Simulation summary

DD-r2SCANH predicts that CuAlO2 (C2/m) has a computed band gap of 3.82 eV.

PBE0 gives NiSe6Br2 (P-1) a computed band gap of 2.49 eV.

DFT-HSE06 gives ZrNbAl6 (C2/m) a computed band gap of 0.00 eV.

DFT-HSE06 predicts that Nb3Ru4Cu (I4/mmm) (-2.4% biaxial strain in the (001) plane) has a computed band gap of 0.00 eV.